Simulation summary

germanium (100) surface in the 2×1 reconstruction with one fluorine atom at each end of every dimer, etch step F2(g) → F (on a further Ge and a further Ge) + F (on the site's own Ge), with the surface's Ge-Ge parted (the first reaction of F2 near the Ge-Ge back bond of (*Ge)GeF3; once the site has reacted with 2 F2), 1.28 nm² cell / r2SCAN+rVV10 / μ_⊥(products adsorbed) − μ_⊥(initial surface) per cell, positive toward the vacuum: -0.21 e Å
α-cristobalite SiO2(101) with 4.9 NH2 per nm², etch step (*O)3Si(NH2) + HF(g) → (*O)2SiF(NH2) + *OH (HF breaking the Si-O back bond), 1.63 nm² cell / r2SCAN+rVV10 (remark: the saddle covers only a later part of the step; the surface is metastable, as it has a lower form) / change in outward dipole moment per cell from the initial surface to the transition state: -0.27 e Å
β-Si3N4(0001) with 6.0 NH2 and 6.0 NH per nm², etch step (*N)2ZrF2 + HF(g) → (*N)ZrF3 + *NH (HF breaking the Zr-N back bond; once the site has reacted with 1 HF; Zr in place of the reacting Si atom; the site also has a dative bond to *NH; the site also has a dative bond to *NH2), 1.50 nm² cell / r2SCAN+rVV10 (remark: the saddle covers only a later part of the step; the saddle may be that of another motion) / change in outward dipole moment per cell from the initial surface to the transition state: -0.26 e Å
4H-SiC(11-20) surface covered with H atoms, neutral O atom on C's site, 1.07 nm² cell / r2SCAN+rVV10 (remark: includes a rearrangement of the surface) / change in the cell's outward dipole (with O in the top atomic layer, from the slab with O in the fifth atomic layer): 0.16 e Å / change in the cell's outward dipole (with O in the second atomic layer, from the slab with O in the fifth atomic layer): 0.05 e Å / change in the cell's outward dipole (with O in the fourth atomic layer, from the slab with O in the fifth atomic layer): -0.07 e Å
clean InP(110) slab, reaction Ga(CH3)3(g) → Ga(CH3)2* + CH3* (dissociative adsorption; Ga(CH3)2 goes to the P atom and CH3 to the In atom) at two top atoms that face each other across a trough (bare In and bare P), 1.47 nm² cell / r2SCAN+rVV10 / change in outward dipole moment per cell from the initial surface to the transition state: 0.18 e Å / change in the supercell's outward dipole moment upon forming the adsorbed products from the surface before the step: 0.25 e Å
GaN(10-10), with one F on each top Ga and one H on each top N, etch step *Ga + *NH + HF(g) + H2O(g) → *Ga-F + *NH-H + H2O(g) (HF splitting its H-F bond over Ga and NH, with H2O as the proton's relay), 0.99 nm² cell / r2SCAN+rVV10 (remark: the saddle covers only a later part of the step) / change in outward dipole moment per cell from the initial surface to the transition state: 0.27 e Å
adsorbate-free (0001) surface of alpha-phase Al2O3, etch step PF3(g) → F (on 1 Al) + PF2 (on 1 Al and 1 O), with the surface's Al-O parted (PF3 breaking its P-F bond), 1.37 nm² cell / r2SCAN+rVV10 / μ_⊥(products adsorbed) − μ_⊥(initial surface) per cell, positive toward the vacuum: -0.27 e Å
hydroxylated m-HfO2(-111) surface with 2.3 nm⁻² terminal and 2.3 nm⁻² bridging OH, reaction O-TaCl4* + H2O → O-TaCl3(OH)* + HCl (co-reactant's ligand exchange; following O-H* + TaCl5 → O-TaCl4* + HCl; the grafted Ta is bonded to two O of the surface), 1.31 nm² cell / r2SCAN+rVV10 (remark: the reference surface relaxed to a lower form; the surface rearranged as it relaxed) / change in outward dipole moment per cell from the pre-reaction to the post-reaction surface (any gaseous product removed): 0.12 e Å
Si(100)-2×1 slab with one OH on every dimer atom on one side of the row and one H on every dimer atom on the other, reaction O-H* + O-Zr(C5H5)(NMe2)2* → (O)2Zr(C5H5)(NMe2)* + HNMe2 (later ligand exchange; following O-H* + ZrCp(NMe2)3 → O-Zr(C5H5)(NMe2)2* + HNMe2; the grafted Zr is bonded to one O of the surface), 1.18 nm² cell / r2SCAN+rVV10 / change in outward dipole moment per cell from the initial surface to the transition state: 0.48 e Å / transition-state Hirshfeld charge of the reacting oxygen atom: -0.40 e / transition-state Hirshfeld charge of the reacting hydrogen atom: 0.06 e / transition-state Hirshfeld charge of the reacting zirconium atom: 0.97 e / transition-state Hirshfeld charge of the reacting nitrogen atom: -0.15 e
clean GaP(110) slab, reaction Sb(CH3)3(g) → Sb(CH3)2* + CH3* (dissociative adsorption; Sb(CH3)2 goes to the P atom and CH3 to the Ga atom) at two bonded surface atoms (bare Ga and bare P), 1.25 nm² cell / r2SCAN+rVV10 / change in outward dipole moment per cell from the initial surface to the transition state: 0.65 e Å / change in the supercell's outward dipole moment upon forming the adsorbed products from the surface before the step: 0.50 e Å
clean c(4×4)β surface of AlAs(001), reaction GaCH3(g) → GaCH3* (adsorption of a growth species), 1.28 nm² cell / r2SCAN+rVV10 (remark: a bond of the slab itself opens) / change in the cell's outward dipole (with the molecule adsorbed, from the slab before adsorption): 0.03 e Å
monoclinic ZrO2(-111), hydroxylated, with 2.3 terminal and 2.3 μ-OH and 2.3 H2O per nm², etch step *Zr + *OH + HF(g) + HF(g) → *Zr-F + HF(g) + H2O(g) (HF turning OH into H2O, with a second HF as the proton's relay), 1.33 nm² cell / r2SCAN+rVV10 / change in outward dipole moment per cell after the reaction step and removal of any gaseous product, relative to the surface before the step: -0.09 e Å
hydroxylated wurtzite ZnO(10-10), with 3.0 terminal OH, 3.0 bridging OH and 3.0 H2O per nm², etch step *Zn + *OH + HF(g) + HF(g) → *Zn-F + HF(g) + H2O(g) (HF turning OH into H2O, with a second HF as the proton's relay), 1.34 nm² cell / r2SCAN+rVV10 (remark: the saddle covers only a later part of the step) / change in outward dipole moment per cell from the initial surface to the transition state: -0.28 e Å
H-covered AlN(0001), neutral P atom on N's site, H on three top atoms in four, 1.00 nm² cell / r2SCAN+rVV10 (remark: includes a rearrangement of the surface) / change in the cell's outward dipole (with P in the second atomic layer, from the slab with P in the sixth atomic layer): 0.37 e Å